## Al<sub>2</sub>O<sub>3</sub> (amorphous), reaction Al-O + HF → Al-F + H-O of one molecule with one Al-O bond, pre-reactive complex, one site selected for low E<sub>TS</sub>: d(Al–O) = 1.88 Å, CN(attacked Al) = 5 O, CN(leaving O) = 3 Al, angles to the bond 94° and 131°
r2SCAN+rVV10 results
remark: a learned potential made the glass; other bonds change too
Bader charge on the attacked Al atom: 2.51 e
Bader charge on the leaving O atom: -1.63 e
net Bader charge on the reacting molecule's F: -0.83 e
net atomic charge of the transferred H from Bader analysis: 0.72 e

## AlN (amorphous), reaction Al-N + NH3 → Al-NH2 + H-N of one molecule with one Al-N bond, at one 1.86 Å bond picked for a low transition state, with the attacked Al bonded to 4 N, and the leaving N to 4 Al at angles of 86°, 107° and 162° to the bond, in the product
r2SCAN+rVV10 results
remark: a learned potential made the glass; other bonds change too; the attacked bond doesn't fully break
Bader charge on the attacked Al atom: 2.42 e
Bader charge on the leaving N atom: -2.16 e
net Bader charge on the reacting molecule's N: -1.68 e
net atomic charge of the transferred H from Bader analysis: 0.44 e

## MgAl<sub>2</sub>O<sub>4</sub> (amorphous), reaction Al-O + H2O → Al-OH + H-O of one molecule with one Al-O bond, at one 1.91 Å bond picked as typical, with the attacked Al bonded to 6 O, and the leaving O to 3 Al and 1 Mg at angles of 91°, 95° and 166° to the bond, in the product
r2SCAN+rVV10 results
remark: a learned potential made the glass; other bonds change too
Bader charge on the attacked Al atom: 2.51 e
Bader charge on the leaving O atom: -1.45 e
net Bader charge on the reacting molecule's O: -1.51 e
net atomic charge of the transferred H from Bader analysis: 0.59 e